a-InGaZnO4 (low density, 5.53 g/cc), Zn atom (neighbours O at 1.86, 1.96 and 2.04 Å; nearest metal Ga at 2.76 Å; 2.26 Å from the defect) at an O vacancy with one H 2.6 Å away (charge 0; as H on metal; the missing O was bonded to 1 Ga and 3 Zn; the metals nearest to the vacant site are Ga at 2.0 Å, Zn at 2.3 Å, Zn at 2.6 Å, Zn at 2.8 Å and Zn at 3.3 Å)
functional: HSE06 on r²SCAN geometries
remark: a learned potential made the glass; the structure isn't a minimum in HSE06; it may ionize in a larger cell; this form is never the stable one in HSE06
atomic s spin population ρs in the PAW sphere: 0.033 electrons
l = 1 projected spin population in the atom's PAW augmentation sphere: 0.026 electrons
l = 2 spin population in the atom's PAW augmentation sphere: 0.007 electrons